Q: What does r2SCAN ΔSCF give for an O vacancy next to an O vacancy (VO–VO) in Ga1 In1 O4 Zn1 in P2/m (Ga and Zn ordered in rows, charge 0, on the O site with 2 Ga at 1.88 to 2.15 Å and 2 Zn at 1.97 Å, atom: Ga with 3 O at 1.90 to 1.95 Å, 1.6 Å from the defect) (remark: such values missed their lab check, which had only other elements)?
A: The Ga 2p binding energy shift with respect to the pristine bulk is -0.36 eV, the initial-state contribution to the Ga 2p core-level shift relative to the perfect crystal is 0.26 eV and the final-state contribution to the Ga 2p core-level shift relative to the perfect crystal is -0.62 eV.